{"formula": "amorphous SiO2 with 4.1 OH per nm²", "case": "reaction O-[C4H12NSi]* + CoCp2 → O-Co(C5H5)* + [C4H12NSi]C5H5 (CoCp2 = bis(cyclopentadienyl)cobalt) at a full inhibitor layer of bis(dimethylamino)dimethylsilane (bound by SiMe2(NMe2)2 + H* → SiC4H12N* + C2H7N; 2.1 per nm²), 1.45 nm² cell", "xc": "rev-vdW-DF2//r²SCAN+rVV10", "remark": "not checked against measurements; from a constrained structure, not a true saddle; its electronic state is in doubt; one patch of a glass that a learned potential made; the slab has a lower form", "transition-state energy (relative to the separated reactants) [eV]": 3.85, "activation barrier (from the adsorbed state) [eV]": 4.54}
{"formula": "amorphous Al2O3 with 7.2 OH per nm²", "case": "reaction O-H* + MoO2Cl2 → O-MoO2Cl* + HCl at a full inhibitor layer of tris(dimethylamino)(methyl)silane (bound by SiMe(NMe2)3 + H* → SiC5H15N2* + C2H7N; 1.8 per nm²), less one molecule per cell,, 1.11 nm² cell", "xc": "rev-vdW-DF2//r²SCAN+rVV10", "remark": "not checked against measurements; one patch of a glass that a learned potential made; other bonds change too; the slab has a lower form", "transition-state energy (relative to the separated reactants) [eV]": -0.85, "activation barrier (from the adsorbed state) [eV]": 0.38, "reaction energy (from the separated reactants to the adsorbed products) [eV]": -1.41, "reaction energy (from the separated reactants to the separated products) [eV]": -0.70}
{"formula": "bare Ru(0001)", "case": "reaction RuO4 → RuO3* + O* at a full inhibitor layer of benzotriazole (bound by benzotriazole → C6H5N3*; 1.9 per nm²), less one molecule per cell,, 1.57 nm² cell", "xc": "r²SCAN+rVV10", "remark": "not checked against measurements; from a constrained structure, not a true saddle", "transition-state energy (relative to the separated reactants) [eV]": -5.18, "shift of the transition-state energy by the inhibitor (inhibited less uninhibited surface, each at its best site) [eV]": 0.08}
{"formula": "a-Si3N4 slab terminated by NH2 (4.3 nm⁻²) and NH (4.3 nm⁻²)", "case": "reaction N-H* + MoO2(acac)2 → N-MoO2(acac)* + Hacac (MoO2(acac)2 = bis(acetylacetonato)dioxomolybdenum) at a full inhibitor layer of acetylacetone (enol) (bound by Hacac + NH2* → C5H7O2* + NH3; 3.4 per nm²), less one molecule per cell,, 1.16 nm² periodic slab model", "xc": "optB88-vdW//r²SCAN+rVV10", "remark": "not checked against measurements; its edge-sharing tetrahedra may be unusually reactive; one patch of a glass that a learned potential made; the slab has a lower form", "transition-state energy (relative to the separated reactants) [eV]": 0.73, "shift of the transition-state energy by the inhibitor (inhibited less uninhibited surface, each at its best site) [eV]": 1.38, "reaction energy (from the separated reactants to the adsorbed products) [eV]": -0.25, "reaction energy (from the separated reactants to the separated products) [eV]": 0.22}
{"formula": "bare W(110) surface", "case": "reaction HfCp(NMe2)3 → Hf(C5H5)(NMe2)2* + NMe2* (HfCp(NMe2)3 = (cyclopentadienyl)tris(dimethylamido)hafnium) at a full inhibitor layer of ethanol (bound by EtOH → C2H5O* + ½ H2; 6.7 per nm²), less one molecule per cell,, 1.48 nm² periodic slab model", "xc": "r²SCAN+rVV10", "remark": "not checked against measurements; a higher saddle may lie on the way; an unconfirmed saddle; the reference layer relaxed to a lower form", "transition-state energy (relative to the separated reactants) [eV]": 2.58, "activation barrier (from the adsorbed state) [eV]": 3.38, "shift of the transition-state energy by the inhibitor (inhibited less uninhibited surface, each at its best site) [eV]": 5.54}